When the LaYO₃(110) [Pnma]/ZnGa₂O₄(111) [Fd3̄m] interface, coincidence cell 3 is calculated with r²SCAN+rVV10, the work of separation is 2.40 J/m², the shortest distance across is 1.94 Å and the interface dipole is -1.46 eV.
When the Ti₂GaC(0001) [P6₃/mmc]/BAs(110) [F4̄3m] interface is calculated with r²SCAN+rVV10, the shortest distance across is 2.20 Å and the interface dipole is -0.0329 eV.